DFT (r2SCAN) run on MgTiN2 (R-3m) finished: unit cell dimension a = 3.010 angstrom, c-axis lattice parameter = 14.94 angstrom, mass per unit volume = 4.257 g/cm^3, avg. NN distance rNN = 2.110 angstrom, minimum interatomic distance = 2.080 angstrom
DFT (r2SCAN) run on La9In3O2 (No. 164), Sn_In (site 2 of 2), 1 in every 6 substituted finished: unit cell dimension a = 7.217 angstrom, c-axis lattice parameter = 8.880 angstrom, average nearest-neighbor distance at the 12-coordinate dopant site = 3.601 angstrom, change in average atomic volume = -0.250 %
DFT (r2SCAN) run on Ti6CN (No. 163) finished: unit cell dimension a = 5.178 angstrom, c-axis lattice parameter = 9.719 angstrom
hybrid DFT (HSE06) run on nickel orthosilicate (Ni2SiO4) (No. 227), Mn_Ni, 1 in every 8 substituted finished: unit cell dimension a = 8.085 angstrom, average nearest-neighbor distance at the 6-coordinate dopant site = 2.130 angstrom, change in average atomic volume = 1.433 %
DFT (r2SCAN) run on Ca4MgIn3 (No. 166), Ag_Mg, 1 in every 4 substituted finished: unit cell dimension a = 5.436 angstrom, c-axis lattice parameter = 26.66 angstrom, average nearest-neighbor distance at the 14-coordinate dopant site = 3.516 angstrom, change in average atomic volume = -1.104 %
DFT (r2SCAN) run on BaSr2Pd (Cmcm) finished: unit cell dimension a = 4.342 angstrom, lattice parameter b = 14.47 angstrom, c-axis lattice parameter = 10.67 angstrom, mass per unit volume = 4.151 g/cm^3, avg. NN distance rNN = 3.195 angstrom, minimum interatomic distance = 3.152 angstrom
r2SCAN+D3(BJ) run on ZrSn3S8 (P3m1), P substituting for S (site 4 of 8), 1 in 24 finished: unit cell dimension a = 3.679 angstrom, c-axis lattice parameter = 23.55 angstrom, average nearest-neighbor distance at the 3-coordinate dopant site = 2.568 angstrom, change in average atomic volume = -0.035 %
DFT (r2SCAN) run on VPt2Pd6 (No. 69) finished: unit cell dimension a = 3.867 angstrom, lattice parameter b = 11.68 angstrom, c-axis lattice parameter = 11.72 angstrom
DFT (r2SCAN) run on HfCuAl2 (No. 123) finished: unit cell dimension a = 4.004 angstrom, c-axis lattice parameter = 3.950 angstrom
r2SCAN+rVV10 run on W2MoSe2Te4 (P-6m2) finished: unit cell dimension a = 3.457 angstrom, c-axis lattice parameter = 21.46 angstrom
DFT (r2SCAN) run on Pd3Cu13 (No. 38) finished: unit cell dimension a = 7.329 angstrom, lattice parameter b = 7.188 angstrom, c-axis lattice parameter = 7.391 angstrom
DFT (r2SCAN) run on Sr2CoMoO6 (I4/m), La substituting for Sr, 1 in 6 (remark: not the ground state) finished: unit cell dimension a = 5.547 angstrom, c-axis lattice parameter = 7.965 angstrom, average nearest-neighbor distance at the 12-coordinate dopant site = 2.763 angstrom, change in average atomic volume = 0.269 %
hybrid DFT (HSE06) run on BaCdOSe (No. 186) finished: unit cell dimension a = 4.294 angstrom, c-axis lattice parameter = 12.77 angstrom
DFT-PBEsol run on Ca2Ru2O7 (No. 141), Gd_Ca, 1 in every 8 substituted finished: unit cell dimension a = 7.167 angstrom, c-axis lattice parameter = 10.13 angstrom, average nearest-neighbor distance at the 2-coordinate dopant site = 2.173 angstrom, change in average atomic volume = 0.180 %
r2SCAN+D3(BJ) run on In7GaSe6S2 (Pm) finished: unit cell dimension a = 6.843 angstrom, lattice parameter b = 3.947 angstrom, c-axis lattice parameter = 16.74 angstrom
DFT (r2SCAN) run on CsRbNa2S2 (No. 99), Pb_Na, 1 in every 8 substituted finished: unit cell dimension a = 4.914 angstrom, c-axis lattice parameter = 7.544 angstrom, average nearest-neighbor distance at the 4-coordinate dopant site = 3.023 angstrom, change in average atomic volume = 4.228 %
DFT (r2SCAN) run on Hf2ZrTiN4 (P4mm), C substituting for N (next to 1 Hf, 1 Ti and 4 Zr), 1 in 16 finished: unit cell dimension a = 3.175 angstrom, c-axis lattice parameter = 8.975 angstrom, average nearest-neighbor distance at the 6-coordinate dopant site = 2.218 angstrom, change in average atomic volume = 0.591 %
DFT (r2SCAN) run on TiCoSi (P31m), Re substituting for Si (next to 6 Co and 3 Ti), 1 in 9 finished: unit cell dimension a = 5.982 angstrom, c-axis lattice parameter = 3.751 angstrom, average nearest-neighbor distance at the 9-coordinate dopant site = 2.469 angstrom, change in average atomic volume = 1.630 %
DFT (r2SCAN) run on Mg4La3Sc (No. 123), Li_Mg (9-fold site), with 6.25% lithium finished: unit cell dimension a = 3.846 angstrom, c-axis lattice parameter = 15.81 angstrom, average nearest-neighbor distance at the 9-coordinate dopant site = 3.300 angstrom, change in average atomic volume = -0.127 %
DFT-PBEsol run on Co3Ag3Cu (No. 160), Au_Ag (site 2 of 3), with 8.33% gold finished: unit cell dimension a = 2.672 angstrom, c-axis lattice parameter = 45.56 angstrom, average nearest-neighbor distance at the 12-coordinate dopant site = 2.683 angstrom, change in average atomic volume = 0.187 %
DFT (r2SCAN) run on BaCaN4 (No. 5) finished: unit cell dimension a = 6.653 angstrom, lattice parameter b = 4.179 angstrom, c-axis lattice parameter = 6.923 angstrom, mass per unit volume = 4.158 g/cm^3, avg. NN distance rNN = 1.646 angstrom, average distance from Ca to its 10 nearest neighbors = 2.640 angstrom
DFT (r2SCAN) run on Rb2CdZnF6 (No. 225) finished: unit cell dimension a = 8.525 angstrom
DFT-PBEsol run on antiperovskite Co3CuN finished: unit cell dimension a = 3.680 angstrom
DFT (r2SCAN) run on Ga3Al4As2Sb5 (No. 1), Sn_Al (site 3 of 4), 1 in every 8 substituted finished: unit cell dimension a = 4.331 angstrom, lattice parameter b = 7.410 angstrom, c-axis lattice parameter = 12.78 angstrom, average nearest-neighbor distance at the 4-coordinate dopant site = 2.786 angstrom, change in average atomic volume = 2.072 %
DFT (r2SCAN) run on In2Si2O7 (C2/m), Co substituting for Si, 1 in 8 finished: unit cell dimension a = 6.655 angstrom, lattice parameter b = 8.669 angstrom, c-axis lattice parameter = 4.752 angstrom, average nearest-neighbor distance at the 4-coordinate dopant site = 1.767 angstrom, change in average atomic volume = 1.379 %
DFT (r2SCAN) run on Cu2Al2STe3 (C2), As substituting for Te (site 1 of 2), 1 in 12 finished: unit cell dimension a = 12.86 angstrom, lattice parameter b = 5.830 angstrom, c-axis lattice parameter = 5.824 angstrom, average nearest-neighbor distance at the 4-coordinate dopant site = 2.410 angstrom, change in average atomic volume = -1.441 %
DFT (r2SCAN) run on AgCuAsO4 (No. 82) finished: unit cell dimension a = 5.667 angstrom, c-axis lattice parameter = 5.892 angstrom
DFT (r2SCAN) run on HgZn3S4 (No. 6), Cl_S (site 5 of 8), 1 in every 16 substituted finished: unit cell dimension a = 6.775 angstrom, lattice parameter b = 3.888 angstrom, c-axis lattice parameter = 12.96 angstrom, average nearest-neighbor distance at the 4-coordinate dopant site = 2.587 angstrom, change in average atomic volume = 1.372 %
DFT-PBEsol run on Ce2Fe12Co5 (R-3m) (remark: doubtful) finished: unit cell dimension a = 8.165 angstrom, c-axis lattice parameter = 12.40 angstrom
DFT (r2SCAN) run on AgCuCdSiTe4 (No. 82) finished: unit cell dimension a = 6.264 angstrom, c-axis lattice parameter = 12.10 angstrom
DFT (r2SCAN) run on GeSi11 (No. 146) finished: unit cell dimension a = 6.657 angstrom, c-axis lattice parameter = 19.08 angstrom
DFT (r2SCAN) run on Hf2CrMn3 (No. 166), Fe_Mn, 1 in every 12 substituted (remark: doubtful) finished: unit cell dimension a = 5.169 angstrom, c-axis lattice parameter = 12.01 angstrom, average nearest-neighbor distance at the 6-coordinate dopant site = 2.534 angstrom, change in average atomic volume = -0.787 %